Simulation summary

Calculations on random substitution of nickel by vanadium in nickel monosilicide (No. 62) (starting from ferromagnetic order, with defects on 6% of nickel positions, or 3.1 out of 100 sites in the crystal) with LDA on PBEsol geometries yield a mean size of an atom's magnetic moment of 0.00 μB and a largest size of an atom's magnetic moment of 0.00 μB.
Calculations on the reaction Si-O + HBr → Si-Br + H-O of one molecule with one Si-O bond in Si₃₀C₁₀O₅₅H₃₀ model of organosilicate glass (SiCOH) with a methyl-to-silicon ratio of 1:3 (representative scissile bond of 1.62 Å, attacked Si center 4-fold coordinated by O, departing O 2-fold by Si with a bond angle of 137°) with r2SCAN+rVV10 (remark: the glass is a bond-switching model; the attacked bond doesn't fully break) yield a computed gap of the cell at Γ (at the transition state) of 5.06 eV and a computed gap of the cell at Γ (in the product) of 5.01 eV.